According to transition-state theory on optB88-vdW//r2SCAN+rVV10 (no better than guessing on published processes), the initial uptake of tris(acetylacetonato)ruthenium with no inhibitor on pristine Ru(0001) compared to a-TiO2 with a surface OH density of 4.1 per nm² (precursor supplied at 10 Pa) (remark: r2SCAN+rVV10 missed its lab check on sticking probabilities; first steps on ideal surfaces, not a film's selectivity; one patch of a glass that a learned potential made; the limits are for a further step that takes 1 s or no time; this approach missed its lab check on selectivity; uptake on Ru(0001) may be too high; uptake on TiO2 may be too high) has a lower limit of log10 of the uptake rate on Ru(0001) over that on TiO2 (150 °C) of 0.0 and a upper limit of log10 of the uptake rate on Ru(0001) over that on TiO2 (150 °C) of 3.6.